DFT results

compound  case  method  remark  transition level above valence band of GaAs (+1/-2) [eV]
vacant Ga site near the interface of Al2O3 on a GaAs(001) substrate with Ga termination  9.0 Å into the GaAs from interface 2, the lower cation-terminated (001) face of GaAs against Al2O3, at a site bonded to 4 As  HISS  one site in one model; the defect moves or rebonds away from this site; not converged with the cell's size; the same calculation in HSE06 missed its lab check  0.61